DFT results

cubic diamond (C), S–S complex (S_C–S_C), charge -1, spin 1/2, about Cs symmetry, nucleus: C with 4 C at 1.48 to 1.56 Å, 2.43 Å from the atom with the most spin, mean of 2 alike
functional: HSE06 hybrid DFT
smallest-magnitude principal value of the ¹³C hyperfine tensor: 31.0 MHz
intermediate-magnitude principal value of the ¹³C hyperfine tensor: 31.7 MHz
largest-magnitude principal value of the ¹³C hyperfine tensor: 36.7 MHz
core spin-polarisation contribution to the ¹³C Fermi contact term: 0.32 MHz

4H-SiC, Si–F complex (Si_C–F_C), 4H polytype, charge 0, spin 1/2, on the quasi-cubic site of C and the quasi-cubic site of C, about C1 symmetry, nucleus: C with 4 Si at 1.86 to 1.91 Å, 1.86 Å from the atom with the most spin
functional: HSE06 hybrid DFT
smallest-magnitude principal value of the ¹³C hyperfine tensor: 36.9 MHz
intermediate-magnitude principal value of the ¹³C hyperfine tensor: 38.5 MHz
largest-magnitude principal value of the ¹³C hyperfine tensor: 51.0 MHz
core spin-polarisation contribution to the ¹³C Fermi contact term: -3.03 MHz